| Formula | Space group | Method | Average plasma frequency [eV] |
|---|---|---|---|
| YPtGe | Pnma | r2SCAN, from the Fermi surface | 4.05 |